ωB97M(2) with measured sublimation enthalpies run on reaction Ru(cymene)(tmm)(g) + 4 H2(g) → Ru(s) + 7 C2H4(g), cymene: p-cymene, tmm: trimethylenemethane (remark: the same calculation in ωB97M-V missed its lab check) finished: reaction enthalpy ΔH at T = 298 K = 2.70 eV
r2SCAN+rVV10 run on NH₂/NH-terminated amorphous Si₃N₄ (4.3 NH₂/nm², 4.3 NH/nm²), bis(ethylcyclopentadienyl)ruthenium adsorbed on a full inhibitor layer of benzotriazole (bound by benzotriazole + NH2* → C6H4N3* + NH3; 3.4 per nm²), less one molecule per cell,, A = 1.16 nm² per cell (remark: not checked against measurements; one patch of a glass that a learned potential made; the slab has a lower form) finished: molecular ΔE_ads (negative for binding) = -1.10 eV